Simulation summary

## MgMnO3 (space group Pnma)
derived from harmonic phonons (r²SCAN+U, with PBEsol+U's Born charges) results
volumetric specific heat at 298 K from r2SCAN+U harmonic phonons: 3.28 MJ/(m³·K)